First-principles data

- Sn substituting for Si at the (112)[1-10] symmetric tilt grain boundary in C11b WSi2, most stable site, one solute atom per 0.82 nm²: DFT-r2SCAN minimum Sn-Si distance from the solute 2.56 Å, minimum Sn-W distance from the solute 2.77 Å, Bader charge of the Sn solute 0.38 e, Voronoi volume VV of solute Sn 18.1 Å^3